First-principles data

An N atom (in C4H13HfN2O; bonded to 2 C and Hf, and to Hf of the surface) of the adsorbed product of the step O-Hf(NMe2)3* + H2O → O-Hf(NMe2)2(OH)* + HNMe2 (earlier: Hf(NMe2)4 binds at O-H and loses NMe2 as HNMe2) on HfO2 (amorphous, 6.7 surface OH per nm²) (adsorbed at an areal density of 0.84/nm²) was studied in r2SCAN ΔSCF on r2SCAN+rVV10 geometries (remark: not checked against measurements; one small patch, and a learned potential made the glass; the product may have lower forms), where its core-level N 1s binding-energy shift (relative to N bonded to 2 C and Hf in gaseous Hf(NMe2)4) equals -0.44 eV, its initial-state part of the N 1s shift (relative to N bonded to 2 C and Hf in gaseous Hf(NMe2)4) equals 0.48 eV and its final-state (screening) part of the N 1s shift (relative to N bonded to 2 C and Hf in gaseous Hf(NMe2)4) equals -0.92 eV.

The W interstitial in hexagonal gallium mononitride (charge 0, atom: N with 4 Ga at 1.95 to 1.96 Å, 4.2 Å from the defect) was studied in PBEsol ΔSCF on r2SCAN geometries (remark: such values missed their lab check; metastable, as the same atoms form a lower defect), where its core-level N 1s binding-energy shift (relative to the perfect crystal) equals 0.14 eV.

B at the Si position adjacent to Ti at the Si position in beta-trisilicon tetranitride [P6_3/m] (charge -1, atom: N with 1 B at 1.56 Å, 1 Si at 1.70 Å and 1 Ti at 1.85 Å, 1.6 Å from the defect) was studied in r2SCAN ΔSCF (remark: such values missed their lab check), where its core-level N 1s binding-energy shift (relative to the same site in the perfect crystal) equals -1.50 eV, its core-level N 1s binding-energy shift (relative to the mean over N's sites in the perfect crystal) equals -1.80 eV, its initial-state part of the N 1s shift (relative to the same site in the perfect crystal) equals -1.00 eV and its final-state (screening) part of the N 1s shift (relative to the same site in the perfect crystal) equals -0.50 eV.